According to PBEsol on r2SCAN+rVV10 geometries, Zn/La co-doped SrHfO$_3$ perovskite (1 Zn replacing Hf and 2 La replacing Sr per 8 f.u.) (lowest-energy config. found, stress = 0, SG P1, pseudocubic a ≤ b ≤ c) (remark: not checked against measurements) has an a-axis Born effective charge averaged over the Hf atoms of 5.54 e, a site-averaged b-axis Born effective charge of hafnium of 5.53 e, a ⟨Z*$_{cc}$⟩ of Hf of 5.57 e, an a-axis Born effective charge averaged over the Zn atoms of 2.64 e, a site-averaged b-axis Born effective charge of zinc of 2.61 e and a ⟨Z*$_{cc}$⟩ of Zn of 2.52 e.
At the r2SCAN with half a core hole level, an O atom (neighbours Ga at 1.88 Å (which has 4 O), Zn at 1.94 Å (4 O), Zn at 1.95 Å (4 O), Ga at 2.32 Å (5 O)) in amorphous gallium-zinc oxide (1:1 Ga:Zn) (no defects, quench #5, broadening = 1 eV, energy calibrated to expt. ZnO peak) (remark: not checked against measurements; a learned potential made the glass) shows a X-ray absorption cross-section σ at O K-edge peak 1 of 3 of 1.30 Mb, an O K-edge absorption cross section at the 2nd of 3 peaks of 0.66 Mb and an O K-edge NEXAFS cross section at the 3rd of 3 maxima of 0.81 Mb.
At the HSE06 level, the $\mathrm{V_{O}}$ defect in rutile titanium(IV) oxide (P4$_2$/mnm, no. 136) (charge 0, spin 1, about C1 symmetry, nucleus: Ti with 6 O at 1.98 to 2.05 Å, 7.52 Å from the atom with the most spin) shows a Voronoi spin population of the atom of 0.692 electrons, a l = 0 projected spin population in the atom's PAW sphere of 0.006 electrons, a N$_p$↑ − N$_p$↓ in the atom's PAW sphere of 0.006 electrons and a d-orbital spin population in the atom's PAW sphere of 0.676 electrons.
According to PBEsol on HSE06 geometries, the $\mathrm{W_{In}}$–$\mathrm{V_{Zn}}$ pair in indium gallium zinc oxide (InGaZnO$_4$) (P2/m, no. 10) (Ga and Zn ordered in rows, charge 0, spin 1/2, on the In site with 6 O at a mean 2.19 Å, about C1 symmetry, nucleus: In with 6 O at 2.16 to 2.21 Å, 3.48 Å from the atom with the most spin) (remark: sensitive to the k-mesh) has a ¹¹⁵In nuclear quadrupole coupling constant of 156 MHz and a Voronoi spin population of the atom of 0.006 electrons.
At the HSE06 ΔSCF on r2SCAN+rVV10 geometries level, an In atom (in C2H6InO; bonded to O and C, and to 2 O of the surface) of the adsorbed product of the step O-InMe2* + H2O2 → O-InMe(OMe)* + H2O (earlier: InMe3 binds at O-H and loses Me as CH4) on hydroxylated (111) surface of bixbyite-type In$_2$O$_3$ with a bridging OH coverage of 3.4 nm⁻² (adsorption density 0.56 nm⁻²) (remark: its lab check passed, but had no case like this; the product may have lower forms) shows an E$_B$(In 3d5/2) − E$_B$(substrate In 3d5/2) of 1.00 eV.
At the r2SCAN with a full core hole level, an O atom (neighbours Ga at 1.82 Å (which has 4 O), Ga at 1.97 Å (4 O), In at 2.10 Å (5 O); 2.28 Å from the defect) at an O vacancy (charge +2; the missing O was bonded to 1 In and 2 Ga; nearest metals Ga at 2.2 Å, In at 2.3 Å, Ga at 2.7 Å, Ga at 2.9 Å and Ga at 3.3 Å) in amorphous indium-gallium oxide (1:5 In:Ga) (broadened by 1 eV, energy scale aligned to the experimental peak of ZnO) (remark: such values missed their lab check; a learned potential made the glass) shows a X-ray absorption onset E$_{onset}$ at the O K edge (0.25 Mb criterion) of 532.44 eV, an intensity-weighted mean energy of the O K-edge absorption (528–548 eV) of 538.47 eV, an O K-edge XAS peak position (1st of 2 peaks) of 534.1 eV and an O K-edge XAS peak position (peak 2 of 2) of 537.7 eV.
According to r2SCAN+rVV10//rev-vdW-DF2, the decomposition of Si$_2$H$_6$* to SiH$_3$SiH$_2$* + H* over silicon-terminated tetragonal WSi$_2$(112) with preadsorbed chlorine (8.0 atoms/nm²) (lateral cell area: 1.24 nm²) (remark: not checked against measurements; the surface itself rearranges; the layer rearranges into a lower form than its reference; the layer rearranges into a higher form than its reference, and a lower one may exist; the layer has a lower arrangement that the search missed; may include a further rebuilding of the surface) has a surface reaction energy ΔE, each adsorbate in its own cell of 0.36 eV.
At the r2SCAN molecular dynamics level, the recoil ejection of Hf from the surface of monoclinic-phase HfO$_2$ (-111), bare prior to replacing O with 2 F (3.1 per square nanometre) (outward normal kick, Hf site with 4 Hf-O and 3 Hf-F bonds to the surface, 1.78 Å down from the uppermost atom, 1.31 nm² surface cell at 0 K) (remark: not checked against measurements) shows an outward translational energy of desorbed HfF$_2$O (estimated, 23.71 eV recoil) of 0.28 eV, an outward translational energy of desorbed HfF$_2$O (estimated, 28.75 eV recoil) of 6.26 eV and an outward translational energy of desorbed HfF$_2$O (estimated, 36.85 eV recoil) of 15.01 eV.